WSSe in Pmma, sheet, 1 layer by rev-vdW-DF2 => VBM depth below vacuum 5.51 eV
Ga2In4Te3Se3 in Cm, free-standing 2D crystal, thickness 1 layer by DFT (LDA) (remark: doubtful) => VBM depth below vacuum 5.39 eV
Y4N2S2Se in C2/m, (0 1 0) surface, 5.7 Å slab by DFT (r2SCAN) => VBM depth below vacuum 4.23 eV
HfZrTi2Se8 in C2/m, sheet, 2 layers by HSE06+D3(BJ) (remark: doubtful: this k-mesh is coarse for a metal) => VBM depth below vacuum 5.75 eV